Computed values

Within r²SCAN+rVV10, the etch step (*Ge)GeI3 → *GeI + GeI2(g) (GeI2 leaving; once the site has reacted with 2 HI) on Ge(111), with one H on each top Ge atom (1.25 nm² cell) is found to have a length of the new Ge-I bond in the product of 2.67 Å.